DFT results

HCHO adsorbed on Co/Si-terminated CoSi(100) | detailed balance with unit sticking on r²SCAN+rVV10//rev-vdW-DF2 (remark: the same calculation in rev-vdW-DF2 missed its lab check on binding energies; the slab's lower magnetic state isn't used) | common logarithm of the desorption rate coefficient k_des in s⁻¹ at 200 °C: -0.4 | common logarithm of the desorption rate coefficient k_des in s⁻¹ at 300 °C: 2.6 | common logarithm of the desorption rate coefficient k_des in s⁻¹ at 400 °C: 4.7
cyclic adsorbate cyclo[CH2CH2CH2CH2CH2CH2] on a Mo(110) slab | detailed balance with unit sticking on rev-vdW-DF2 (remark: this method missed its lab check on binding energies) | common logarithm of the desorption rate coefficient k_des in s⁻¹ at 200 °C: 8.5 | common logarithm of the desorption rate coefficient k_des in s⁻¹ at 300 °C: 9.6 | common logarithm of the desorption rate coefficient k_des in s⁻¹ at 400 °C: 10.4
SiI4 adspecies on the Si termination of tetragonal MoSi2(112) | detailed balance with unit sticking on r²SCAN+rVV10//rev-vdW-DF2 (remark: the same calculation in rev-vdW-DF2 missed its lab check on binding energies; an adsorbate has partly split; some starts fell apart, so it may be short-lived) | common logarithm of the desorption rate coefficient k_des in s⁻¹ at 200 °C: -4.3 | common logarithm of the desorption rate coefficient k_des in s⁻¹ at 300 °C: -0.8 | common logarithm of the desorption rate coefficient k_des in s⁻¹ at 400 °C: 1.7
C2H2 adsorbed on Si-terminated NiSi2(111) | detailed balance with unit sticking on RPBE//rev-vdW-DF2 (remark: the same calculation in rev-vdW-DF2 missed its lab check on binding energies) | common logarithm of the desorption rate coefficient k_des in s⁻¹ at 200 °C: 4.4 | common logarithm of the desorption rate coefficient k_des in s⁻¹ at 300 °C: 6.7 | common logarithm of the desorption rate coefficient k_des in s⁻¹ at 400 °C: 8.2
F adatom on the Si-terminated (10-12) surface of NbSi2 | detailed balance with unit sticking on r²SCAN+rVV10//rev-vdW-DF2 (remark: the same calculation in rev-vdW-DF2 missed its lab check on binding energies) | common logarithm of the desorption rate coefficient k_des in s⁻¹ at 200 °C: -38.8 | common logarithm of the desorption rate coefficient k_des in s⁻¹ at 300 °C: -29.5 | common logarithm of the desorption rate coefficient k_des in s⁻¹ at 400 °C: -22.9
BHI2 adsorbed on Cu(111) | detailed balance with unit sticking on optB88-vdW//rev-vdW-DF2 (remark: the same calculation in rev-vdW-DF2 missed its lab check on binding energies; some starts fell apart, so it may be short-lived) | common logarithm of the desorption rate coefficient k_des in s⁻¹ at 200 °C: 9.8 | common logarithm of the desorption rate coefficient k_des in s⁻¹ at 300 °C: 10.9 | common logarithm of the desorption rate coefficient k_des in s⁻¹ at 400 °C: 11.6
CH3C(CH3)O on Ni(111) | detailed balance with unit sticking on rev-vdW-DF2 (remark: this method missed its lab check on binding energies) | common logarithm of the desorption rate coefficient k_des in s⁻¹ at 200 °C: 10.3 | common logarithm of the desorption rate coefficient k_des in s⁻¹ at 300 °C: 11.7 | common logarithm of the desorption rate coefficient k_des in s⁻¹ at 400 °C: 12.6
C2H2 on W(110) | detailed balance with unit sticking on optB88-vdW//rev-vdW-DF2 (remark: the same calculation in rev-vdW-DF2 missed its lab check on binding energies) | common logarithm of the desorption rate coefficient k_des in s⁻¹ at 200 °C: -28.4 | common logarithm of the desorption rate coefficient k_des in s⁻¹ at 300 °C: -20.5 | common logarithm of the desorption rate coefficient k_des in s⁻¹ at 400 °C: -14.9
AlH(CH3)Br adsorbed on the Al/Sc-terminated Al3Sc(111) surface | detailed balance with unit sticking on RPBE//rev-vdW-DF2 (remark: the same calculation in rev-vdW-DF2 missed its lab check on binding energies; some starts fell apart, so it may be short-lived) | common logarithm of the desorption rate coefficient k_des in s⁻¹ at 200 °C: 6.7 | common logarithm of the desorption rate coefficient k_des in s⁻¹ at 300 °C: 8.5 | common logarithm of the desorption rate coefficient k_des in s⁻¹ at 400 °C: 9.7
CH3NH2 on Si-terminated Mo3Si(110) | detailed balance with unit sticking on RPBE//rev-vdW-DF2 (remark: the same calculation in rev-vdW-DF2 missed its lab check on binding energies) | common logarithm of the desorption rate coefficient k_des in s⁻¹ at 200 °C: 11.4 | common logarithm of the desorption rate coefficient k_des in s⁻¹ at 300 °C: 12.4 | common logarithm of the desorption rate coefficient k_des in s⁻¹ at 400 °C: 13.0
Al(CH3CH(CH3)O)(C2H5)2 bound to the Al termination of γ-TiAl(110) | detailed balance with unit sticking on r²SCAN+rVV10//rev-vdW-DF2 (remark: the same calculation in rev-vdW-DF2 missed its lab check on binding energies; some starts fell apart, so it may be short-lived; the slab's lower magnetic state isn't used) | common logarithm of the desorption rate coefficient k_des in s⁻¹ at 200 °C: -3.8 | common logarithm of the desorption rate coefficient k_des in s⁻¹ at 300 °C: 0.3 | common logarithm of the desorption rate coefficient k_des in s⁻¹ at 400 °C: 3.1
SiCl4 adsorbed on Si-terminated Mo5Si3(110) | detailed balance with unit sticking on r²SCAN+rVV10//rev-vdW-DF2 (remark: the same calculation in rev-vdW-DF2 missed its lab check on binding energies) | common logarithm of the desorption rate coefficient k_des in s⁻¹ at 200 °C: 11.8 | common logarithm of the desorption rate coefficient k_des in s⁻¹ at 300 °C: 12.3 | common logarithm of the desorption rate coefficient k_des in s⁻¹ at 400 °C: 12.7